First-principles data

the protonolysis reaction Si(CH₃)₄(g) + CH₃SH(g) → Si(CH₃)₃(SCH₃)(g) + CH₄(g) was studied in transition-state theory with Eckart tunneling on ωB97M-V//ωB97X-D3(BJ) (remark: this method missed its lab check on rates), where its log₁₀ reaction probability per collision (100 °C, high-pressure limit) equals -36.3, its log₁₀ reaction probability per collision (200 °C, high-pressure limit) equals -29.7, its log₁₀ reaction probability per collision (300 °C, high-pressure limit) equals -25.3 and its log₁₀ reaction probability per collision (400 °C, high-pressure limit) equals -22.3.